DFT results

We ran DFT-r2SCAN on CaPd₅As₂ [Immm, #71] and found that its field gradient Vzz (Ca) is 0.94 ×10²¹ V/m², its field gradient's asymmetry (Ca) is 0.69, its quadrupole coupling size (Ca) is 0.931 MHz, its highest NQR line (Ca) is 0.189 MHz, its field gradient Vzz (As) is 8.83 ×10²¹ V/m² and its field gradient's asymmetry (As) is 0.61.
We ran r²SCAN+rVV10 on ordered SnTe₀.₂S₀.₈ [C2/m, #12] and found that its field gradient Vzz (Te) is -11.1 ×10²¹ V/m² and its field gradient's asymmetry (Te) is 0.44.
When gamma-Er₂Si₂O₇ is calculated with DFT-r2SCAN, the field gradient Vzz (Si) is 1.89 ×10²¹ V/m² and the field gradient's asymmetry (Si) is 0.59.
We ran DFT-r2SCAN on YHf3Al8 [R3m] and found that its field gradient Vzz (Y) is -0.84 ×10²¹ V/m² and its field gradient's asymmetry (Y) is 0.00.
When CuZn₂SbSe₄ [I4̄2m, #121] is calculated with r²SCAN+rVV10, the field gradient Vzz (Cu) is -0.69 ×10²¹ V/m², the field gradient's asymmetry (Cu) is 0.00, the quadrupole coupling size (Cu) is 3.66 MHz, the highest NQR line (Cu) is 1.83 MHz, the field gradient Vzz (Zn) is 1.35 ×10²¹ V/m² and the field gradient's asymmetry (Zn) is 0.00.
When Au2SnSb [P4/mmm] is calculated with DFT-r2SCAN, the field gradient Vzz (Sn) is 1.33 ×10²¹ V/m², the field gradient's asymmetry (Sn) is 0.00, the field gradient Vzz (Sb) is 3.13 ×10²¹ V/m², the field gradient's asymmetry (Sb) is 0.00, the quadrupole coupling size (Sb) is 41.0 MHz and the highest NQR line (Sb) is 12.3 MHz.
When Pb₂ThF₈ [C2/m, #12] is calculated with r²SCAN+rVV10, the field gradient Vzz (Pb) is 12.2 ×10²¹ V/m², the field gradient's asymmetry (Pb) is 0.97, the field gradient Vzz (Th) is -21.8 ×10²¹ V/m², the field gradient's asymmetry (Th) is 0.48, the quadrupole coupling size (Th) is 1639 MHz and the highest NQR line (Th) is 472 MHz.
When CaMg₅Rh₂ [Immm, #71] is calculated with DFT-r2SCAN, the field gradient Vzz (Ca) is 3.68 ×10²¹ V/m², the field gradient's asymmetry (Ca) is 0.06, the quadrupole coupling size (Ca) is 3.63 MHz, the highest NQR line (Ca) is 0.777 MHz, the field gradient Vzz (Rh) is -0.58 ×10²¹ V/m² and the field gradient's asymmetry (Rh) is 0.06.